r2SCAN+rVV10 predicts that butanoic acid adsorbed on a-SiO2 with a surface OH coverage of 4.1 per nm² (1.45 nm² cell) (remark: one patch of a glass that a learned potential made; the slab has a lower form) has a shortest distance from the molecule's O to the surface's H of 1.76 Å, a shortest distance from the molecule's H to the surface's O of 1.81 Å and a net Bader charge of the adsorbed molecule of 0.03 e. r2SCAN+rVV10 gives Mo(CO)6 adsorbed on a full inhibitor layer of pivalic acid (bound by tBuCOOH + OH* → C5H9O2* + H2O; 3.6 per nm²), less one molecule per cell, on amorphous Al2O3 with 7.2 OH per nm² (1.11 nm² cell) (remark: one patch of a glass that a learned potential made; the slab has a lower form) a shortest distance from the molecule's O to the surface's H of 2.51 Å, a height of the precursor's Mo above the undisturbed layer's top heavy atom of 1.9 Å and a net Bader charge of the adsorbed molecule of -0.02 e. r2SCAN+rVV10 gives H2O adsorbed on a full inhibitor layer of aniline (bound by aniline + OH* → C6H6N* + H2O; 4.2 per nm²) on Cu2O(100) with a bridging OH density of 5.6 nm⁻², as a model of the native oxide on Cu (1.43 nm² cell) a shortest distance from the molecule's O to the surface's H of 1.87 Å and a net Bader charge of the adsorbed molecule of -0.04 e. r2SCAN+rVV10 gives trimethoxy(propyl)silane adsorbed on amorphous Si3N4 with 4.3 NH2 and 4.3 NH per nm² (1.16 nm² cell) (remark: one patch of a glass that a learned potential made; the slab has a lower form) a shortest distance from the molecule's O to the surface's H of 2.13 Å and a net Bader charge of the adsorbed molecule of -0.01 e.